Computed values

HSE gives the (001) surface plane of CaMgGe in Pnma, #62 (12.4 Å film) a surface energy of 0.88 J/m2.

mBEEF gives the (11-20) surface of Ir2CoAl in P3m1 (8.1 Å film) (remark: doubtful: it includes the strain energy of another functional's geometry) a surface energy of 2.41 J/m2.

r²SCAN predicts that the (100) surface plane of Zr4TiIn3 in I4/mmm, #139 (6.5 Å film) has a surface energy of 1.52 J/m2.

DFT-LDA gives the (111) surface plane of Rh3Ga in Pm-3m, #221 (10.9 Å film) a surface energy of 1.95 J/m2.

PET-OMat-S (machine-learned potential) gives the (10-10) surface plane of YNiIn in P-62m, #189 (12.7 Å film) a surface energy of 1.22 J/m2.

HSE gives the (10-10) surface plane of EuHgPb in P63mc, #186 (4.3 Å film) (remark: doubtful: it includes the strain energy of another functional's geometry) a surface energy of 0.71 J/m2.

PET-OMAD-S (machine-learned potential) predicts that the (100) surface plane of Hf2CN in P4/nmm, #129 (6.4 Å film) has a surface energy of 3.29 J/m2.

EAM (force field) gives the (110) surface plane of Fe5Pt4Pd in P2/m, #10 (9.2 Å film) a surface energy of 2.64 J/m2.

BEEF-vdW predicts that the (10-10) surface plane of Y2Pt3Cu in P63/mmc, #194 (14.1 Å film) (remark: doubtful: it includes the strain energy of another functional's geometry) has a surface energy of 1.55 J/m2.

DFT-LDA predicts that the (110) surface plane of BaCaZn in I4mm, #107 (13.6 Å film) has a surface energy of 0.77 J/m2.

vdW-DF3-opt2 gives the (101) surface plane of BaCaGa in P4/nmm, #129 (17.2 Å film) (remark: doubtful: it includes the strain energy of another functional's geometry) a surface energy of 0.58 J/m2.

GGA-PBEsol predicts that the (110) surface of Ra2TlTaO6 in Fm-3m (6.0 Å film) has a surface energy of 1.03 J/m2.

WC predicts that the (110) surface plane of Ti2NbCN2 in I4mm, #107 (10.7 Å film) (remark: doubtful: it includes the strain energy of another functional's geometry) has a surface energy of 1.71 J/m2.

BEEF-vdW predicts that the (100) surface plane of W2RuPt in I4/mmm, #139 (7.8 Å film) (remark: doubtful: it includes the strain energy of another functional's geometry) has a surface energy of 3.24 J/m2.

r2SCAN+D3(BJ) predicts that the (100) surface of K2PdS2 in Immm (7.2 Å film) has a surface energy of 1.03 J/m2.

GGA-PBEsol gives the (101) surface plane of Y3CuZn2 in P4/mmm, #123 (6.6 Å film) a surface energy of 1.35 J/m2.

PET-OMat-S (machine-learned potential) predicts that the (100) surface plane of TiCuGeSi in P4/nmm, #129 (10.8 Å film) has a surface energy of 1.71 J/m2.

HSE gives the (110) surface of CoPt5Cu4 in P4/mmm (7.7 Å film) (remark: doubtful: it includes the strain energy of another functional's geometry) a surface energy of 1.79 J/m2.

SevenNet-0 (machine-learned potential) gives the (11-20) surface of Co2NiCu3 in P3m1 (7.4 Å film) a surface energy of 1.79 J/m2.

PET-MAD-S 1.6 (machine-learned potential) gives the (010) surface plane of Ba2Ag2Sn in C2/c, #15 (12.6 Å film) a surface energy of 0.68 J/m2.

GGA-PBEsol gives the (010) surface plane of Sn5Se4 in P21/c, #14 (5.7 Å film) a surface energy of 0.38 J/m2.

r²SCAN gives the (100) surface plane of niobium tetratelluride (NbTe4) in P4/mcc, #124 (19.5 Å film) a surface energy of 0.14 J/m2.

DFT-LDA predicts that the (0001) surface of Sr3IrN3 in P63/m (13.1 Å film) (remark: doubtful: it includes the strain energy of another functional's geometry) has a surface energy of 0.91 J/m2.

MACE-MPA-0 (machine-learned potential) predicts that the (010) surface of Ga3NPSb in Cm (3.7 Å film) has a surface energy of 0.35 J/m2.